First-principles data

* ZrYGe (P4/nmm, tetragonal): DFT-r2SCAN basal-plane ρe-ph at room temperature 45.67 μΩ·cm, c-axis ρe-ph at room temperature 136.6 μΩ·cm, dimensionless electron–phonon coupling λel-ph 0.412, electronic MFP λe (T = 300 K) 3.844 nm